{"compound": "palmierite-type Nb2Ba3O8", "space_group": "R-3m", "method": "DFT-r2SCAN", "net spin moment [μ_B/atom]": 0.0}
{"compound": "MoAs2Te2", "space_group": "P3m1", "method": "DFT-r2SCAN", "net spin moment [μ_B/atom]": 0.0}
{"compound": "gallium arsenate", "space_group": "I-42m", "method": "DFT-r2SCAN", "net spin moment [μ_B/atom]": 0.0}
{"compound": "Sn2La3Na3Se8", "space_group": "R3m", "method": "DFT-r2SCAN", "net spin moment [μ_B/atom]": 0.0}
{"compound": "Ag7Mg", "space_group": "P-6m2", "method": "DFT-r2SCAN", "net spin moment [μ_B/atom]": 0.0}
{"compound": "Zn2KRb2F7", "space_group": "I4/mmm", "method": "r2SCAN+rVV10", "net spin moment [μ_B/atom]": 0.0}
{"compound": "CsSbS2O8", "space_group": "P1", "method": "r2SCAN+rVV10", "net spin moment [μ_B/atom]": 0.0}
{"compound": "ReHf2", "space_group": "I4/mmm", "method": "DFT-PBEsol", "net spin moment [μ_B/atom]": 0.0}